{"formula": "intermetallic NbCu3", "sg": "Fm-3m", "xc": "HSE06 hybrid DFT", "remark": "doubtful: it includes the strain energy of another functional's geometry", "energy of formation [eV/atom]": 0.15}
{"formula": "zirconium disilicide", "sg": "P6222", "xc": "r2SCAN meta-GGA", "energy of formation [eV/atom]": -0.50, "experiment": "ZrSi2 (Cmcm): formation enthalpy -158.99 kJ/mol"}
{"formula": "Y2SeH4", "sg": "R-3m", "xc": "RPA@r²SCAN", "remark": "doubtful: it includes the strain energy of another functional's geometry", "energy of formation [eV/atom]": -1.10}
{"formula": "cubic Na3SbSe4", "sg": "I-43m", "xc": "PBEsol+D3(BJ)", "energy of formation [eV/atom]": -0.72}
{"formula": "lead zinc telluride (PbZnTe2)", "sg": "I-42d", "xc": "DFT (PBEsol)", "energy of formation [eV/atom]": -0.21}
{"formula": "indium gallium aluminum arsenide (In3GaAl2As6)", "sg": "C222", "xc": "MS0", "remark": "doubtful: it includes the strain energy of another functional's geometry", "energy of formation [eV/atom]": -0.39}
{"formula": "K2NaSnOF5", "sg": "I4mm", "xc": "DFT (PBEsol)", "energy of formation [eV/atom]": -2.54}
{"formula": "intermetallic Ni5Mn3", "sg": "I4/mmm", "xc": "MACE-MPA-0 (machine-learned potential)", "energy of formation [eV/atom]": -0.04}
{"formula": "AlSi4Mo5", "sg": "P4/mmm", "xc": "OFR2", "remark": "doubtful: it includes the strain energy of another functional's geometry", "energy of formation [eV/atom]": -0.04}
{"formula": "cesium rubidium nickel chloride (CsRbNiCl5)", "sg": "Imm2", "xc": "r2SCAN meta-GGA", "energy of formation [eV/atom]": -1.54}
{"formula": "scandium rhodium boride (Sc2Rh6B)", "sg": "Fm-3m", "xc": "r2SCAN meta-GGA", "energy of formation [eV/atom]": -0.82}
{"formula": "LaFBr2", "sg": "R3m", "xc": "vdW-DF-cx", "energy of formation [eV/atom]": -3.00}
{"formula": "Cs3ScF6", "sg": "Fm-3m", "xc": "MS2", "remark": "doubtful: it includes the strain energy of another functional's geometry", "energy of formation [eV/atom]": -3.30}
{"formula": "intermetallic NiAg4", "sg": "I4/mmm", "xc": "MS0", "remark": "doubtful: it includes the strain energy of another functional's geometry", "energy of formation [eV/atom]": 0.15}
{"formula": "Li2HgSiS2Se2", "sg": "Ama2", "xc": "DFT-LDA", "remark": "doubtful: it includes the strain energy of another functional's geometry", "energy of formation [eV/atom]": -0.82}
{"formula": "intermetallic YScIn6", "sg": "P4/mmm", "xc": "r2SCAN meta-GGA", "energy of formation [eV/atom]": -0.47}